DFT results

When TcICl3 (Cc) is calculated with r2SCAN+rVV10, the first-neighbor distance r(Tc–Cl) is 2.26 Å and the first-neighbor distance r(Tc–I) is 2.58 Å. When Hf3Pd2Zn3 (P-62m) is calculated with r2SCAN, the d_NN(Zn–Zn) is 2.71 Å and the first-neighbor distance r(Hf–Pd) is 2.72 Å. When KB3H8 (Cmcm) is calculated with r2SCAN, the first-neighbor distance r(B–H) is 1.20 Å and the first-neighbor distance r(K–H) is 2.89 Å. When trigonal InBaP (P3m1) is calculated with r2SCAN+rVV10, the first-neighbor distance r(In–P) is 2.76 Å and the first-neighbor distance r(Ba–P) is 3.15 Å. We ran r2SCAN on tetragonal Sn5GaIn8 (I-4) and found that its first-neighbor distance r(In–Ga) is 2.96 Å and its first-neighbor distance r(In–Sn) is 3.04 Å. We ran r2SCAN on tetragonal HgCuCs2F6 (I4/mmm) and found that its first-neighbor distance r(Cu–F) is 1.91 Å, its first-neighbor distance r(Hg–F) is 2.08 Å and its first-neighbor distance r(Cs–F) is 3.12 Å. When La6Zn5Ge (Cmmm) is calculated with r2SCAN, the first-neighbor distance r(La–Zn) is 3.15 Å and the first-neighbor distance r(La–Ge) is 3.20 Å. We ran r2SCAN+U on orthorhombic VSnF4 (Cmmm) and found that its first-neighbor distance r(V–F) is 2.07 Å and its first-neighbor distance r(Sn–F) is 2.38 Å. We ran r2SCAN on MgAu5Al (P4/mmm) and found that its first-neighbor distance r(Au–Al) is 2.59 Å, its d_NN(Au–Au) is 2.92 Å and its first-neighbor distance r(Mg–Au) is 2.92 Å. When NH4PO3 (P212121) is calculated with r2SCAN+rVV10, the first-neighbor distance r(N–H) is 1.03 Å and the first-neighbor distance r(P–O) is 1.49 Å. When YCl3·6H2O (P2/c) is calculated with r2SCAN+rVV10, the first-neighbor distance r(O–H) is 0.97 Å, the first-neighbor distance r(H–Cl) is 2.12 Å and the first-neighbor distance r(Y–O) is 2.33 Å. We ran r2SCAN+rVV10 on triclinic C15H15N3O2S (P-1) and found that its first-neighbor distance r(H–O) is 0.99 Å, its first-neighbor distance r(H–N) is 1.01 Å, its first-neighbor distance r(C–H) is 1.08 Å, its first-neighbor distance r(C–N) is 1.30 Å, its first-neighbor distance r(C–O) is 1.35 Å and its d_NN(C–C) is 1.38 Å.